First-principles data

Compound & Symmetry & System & Functional & Remark & Result & lab value \\
\hline
orthorhombic Ge2S3 & Pnma, orthorhombic & - & hybrid DFT (HSE06) & - & computed band gap E_g 0.99 eV & - \\
tetragonal LuLiO2 & I41/amd, tetragonal & - & hybrid DFT (HSE06) & - & computed direct band gap 5.769 eV & - \\
triclinic AuAg3Sb4Te4 & P-1, triclinic & P-1 site ordering, fraction of unlike pairs = 50% & mBEEF & doubtful: it includes the strain energy of another functional's geometry & formation energy from the elements -0.05 eV per atom & - \\
hexagonal In2Ir3Sr & P6/mmm, hexagonal & - & DFT-PBEsol & - & V/N 19.8 Å^3/atom & - \\
cubic PbCuAgY & F-43m, cubic & - & vdW-DF3-opt1 & - & K_0 81 GPa & - \\
hexagonal RuB & P-6m2, hexagonal & +0.8% uniaxial deformation along [11-20] & TPSS & - & density of electronic states g(E) within roughly 0.2 eV on either side of the Fermi level 0.284 states/eV per atom; ⟨v_F⟩ 6.501 10⁵ m/s & - \\
tetragonal Ir8Si & I4/mmm, tetragonal & - & hybrid DFT (HSE06) & - & V/N 13.9 Å^3/atom & - \\
monoclinic WSrAs3 & C2/m, monoclinic & - & DFT (r2SCAN) & - & computed band gap E_g 0.00 eV & - \\
tetragonal MoCr6Nb & P4/mmm, tetragonal & sheared by +3.38% between the [100] and [001] axes & DFT (r2SCAN) & - & computed band gap E_g 0.00 eV & - \\
monoclinic Au2Ag3Pd5Mg2 & Cm, monoclinic & P = 2.5 GPa & WC & - & V/N 15.6 Å^3/atom & - \\
tetragonal Zn2Co3Nb & P4/mmm, tetragonal & - & PET-OMat-S (machine-learned potential) & - & arithmetic mean of the Voigt and Reuss shear moduli 53.78 GPa; E_Hill 145.0 GPa; elastic tensor component C11 193.4 GPa; elastic tensor component C12 165.4 GPa; elastic tensor component C13 119.0 GPa; elastic tensor component C33 235.7 GPa & - \\
tetragonal Al2Co3Fe & P4/mmm, tetragonal & +1% strain along the [001] axis, no transverse cell relaxation & MGGAC & - & magnetization M 0.89 μB/atom & - \\
orthorhombic ordered Cs0.5Rb0.5Hg2As & Pmm2, orthorhombic & - & DFT-PBEsol & without LO-TO splitting & ω_max(Γ) 129 cm-1 & - \\
MnFe2Si3 & Cmmm & - & DFT (LDA) & - & formation energy from the elements -0.41 eV per atom & - \\
monoclinic C8H6S2 & P21/c, monoclinic & - & HSE06+D3(BJ) & - & minimum optical phonon frequency ω_min at the Γ point (imaginary modes negative) 33.36 cm-1 & - \\
tetragonal Cr4W4Ta & I4/mmm, tetragonal & P = 9 GPa & r²SCAN+rVV10 & - & density of electronic states g(E) within roughly 0.2 eV on either side of the Fermi level 0.491 states/eV per atom & - \\
Y6In3O2 & I4/mmm & +2.4% biaxial strain in the (001) plane & hybrid DFT (HSE06) & - & computed band gap E_g 0.00 eV & - \\
trigonal Hf6CO2 & P-31m, trigonal & - & hybrid DFT (HSE06) & - & V/N 15.6 Å^3/atom & - \\
tetragonal CdBaPF & P4/nmm, tetragonal & - & DFT-PBEsol & - & minimum optical phonon frequency ω_min at the Γ point (imaginary modes negative) 58.85 cm-1 & - \\
Sn2WSe4Te2 & P3m1 & - & r²SCAN+rVV10 & - & density of electronic states g(E) within roughly 0.2 eV on either side of the Fermi level 0.218 states/eV per atom & - \\
cubic Bi4PbCd3Cu4 & P-43m, cubic & - & DFT (LDA) & - & density of electronic states g(E) within roughly 0.4 eV on either side of the Fermi level 0.320 states/eV per atom & - \\
tetragonal AlPbPt6 & P4/mmm, tetragonal & - & DFT-PBEsol & - & formation energy from the elements -0.41 eV per atom & - \\
MoS3 & Cmcm & - & rVV10 & - & formation energy from the elements -0.33 eV per atom & MoS3 (phase not stated): formation enthalpy -61.2 kcal/mol, or -0.663 eV/atom (298 K) \\
orthorhombic ZrSrSe3 & Pnma, orthorhombic & - & GLLB-SC & - & direction-averaged hole mass m_h (harmonic mean) 0.417 m₀ & - \\
trigonal Zr2HfSe6 & P-31c, trigonal & -1% biaxial strain parallel to (0001) & rev-vdW-DF2 & doubtful: the gap is so narrow that the bands may be crossed or inverted & computed direct band gap 0.896 eV & - \\
Ba2UCuS6 & Fm-3m & - & hybrid DFT (HSE06) & - & computed band gap E_g 0.00 eV & - \\
orthorhombic ordered Ga0.4Al0.6P0.2As0.8 & Imm2, orthorhombic & constrained to the In2Al3PAs4 lattice & HSE03 & - & computed band gap E_g 1.46 eV & - \\
orthorhombic GaCu2Ni3 & Cmmm, orthorhombic & +2% uniaxial deformation along [001] & MS0 & - & density of electronic states g(E) within roughly 0.2 eV on either side of the Fermi level 0.584 states/eV per atom & - \\
tetragonal ordered BaZr0.5Ti0.5N2 & P4mm, tetragonal & - & DFT-PBEsol & - & computed direct band gap 0.724 eV & - \\
trigonal Zr2WNbS8 & P3m1, trigonal & P = 1.5 GPa & r²SCAN+D3(BJ)-ATM & - & density of electronic states g(E) within roughly 0.4 eV on either side of the Fermi level 0.318 states/eV per atom & - \\
C6Cl4O2 & P21/c & +1.5% biaxial strain in the (001) plane & r²SCAN+D3(BJ) & - & direction-averaged hole mass m_h (harmonic mean) 2.844 m₀ & - \\
orthorhombic Pd2AgY3Si2Ge & Amm2, orthorhombic & +1% uniaxial deformation along [100] & DFT-PBEsol & - & computed band gap E_g 0.00 eV & - \\